Compound; Symmetry; Case; Method; Remark; Result
alpha-GaN; -; complex formed by arsenic replacing nitrogen and beryllium replacing gallium (As_N–Be_Ga), most stable configuration of each charge state; HSE; not checked against measurements; "lowest principal value of the elastic dipole tensor for q = +1, E_F = E_VBM (positive = expansive) -0.4 eV; middle eigenvalue of the elastic dipole tensor, charge state +1, E_F at the valence band maximum (positive for lattice expansion) 14.4 eV; highest principal component of the elastic dipole tensor, P_max (charge state +1, Fermi level at the valence band maximum, positive for expansion of the host) 19.5 eV"
4H-SiC; -; niobium replacing silicon (Nb_Si), most stable configuration of each charge state; HSE; not checked against measurements; "lowest principal value of the elastic dipole tensor for q = +1, E_F = E_VBM (positive = expansive) 3.5 eV; middle eigenvalue of the elastic dipole tensor, charge state +1, E_F at the valence band maximum (positive for lattice expansion) 13.4 eV; highest principal component of the elastic dipole tensor, P_max (charge state +1, Fermi level at the valence band maximum, positive for expansion of the host) 13.4 eV"
β-Ga₂O₃; C2/m; complex formed by magnesium replacing gallium and a gallium self-interstitial (Mg_Ga–Gaᵢ), most stable configuration of each charge state; r²SCAN; not checked against measurements; "lowest eigenvalue of the elastic dipole tensor in charge state 0 (positive for lattice expansion) 13.8 eV; P_2 (q = 0), elastic dipole tensor eigenvalue with P_1 ≤ P_2 ≤ P_3 (positive for expansion) 25.2 eV; P_1 in the 0 charge state (elastic dipole principal values ordered P_1 ≥ P_2 ≥ P_3, positive for dilatation of the crystal) 42.5 eV"
monoclinic HfO₂; P2₁/c; complex formed by lanthanum replacing hafnium and copper in an interstitial position (La_Hf–Cuᵢ), most stable configuration of each charge state; HSE; "the supercell may bias an open shell's anisotropy; not checked against measurements"; "lowest principal value of the elastic dipole tensor for q = +1, E_F = E_VBM (positive = expansive) 21.5 eV; middle eigenvalue of the elastic dipole tensor, charge state +1, E_F at the valence band maximum (positive for lattice expansion) 24.4 eV; highest principal component of the elastic dipole tensor, P_max (charge state +1, Fermi level at the valence band maximum, positive for expansion of the host) 35.4 eV"